| Formula | Symmetry | Method | Energy gain ΔE of the spin-spiral (SS) state vs. the lowest collinear state [meV per magnetic atom] | Turn angle per unit length of the magnetic spiral [° per nm] | Angular deviation δθ from collinearity for the nearest twisted spin pair in the magnetic spiral [°] |
|---|---|---|---|---|---|
| Ir5Fe3B2 | P4/mbm | r2SCAN | 0.0 | 0 | 0.00 |